{"formula": "monoclinic Al2Ag2SSe3", "sg": "C2, No. 5", "case": "uniaxial [100] strain of +3.6%", "xc": "OFR2", "mean atomic volume [Å^3/atom]": 23.4}